{"compound": "amorphous InGaZnO4", "system": "O atom (bonded to 3 Ga; 2.75 Å from the defect) at interstitial H (charge -1; as a hydroxyl; nearest metals Zn at 2.1 Å, Ga at 2.4 Å, In at 2.5 Å, Zn at 2.6 Å and Zn at 2.7 Å)", "method": "HSE06 on r2SCAN geometries", "remark": "such values missed their lab check; a learned potential made the glass; metals trap two of the electrons, and in HSE06 such forms are almost never as stable as charge +1; includes a lasting rearrangement of the glass", "quadrupole coupling C_Q of ¹⁷O [MHz]": 4.58}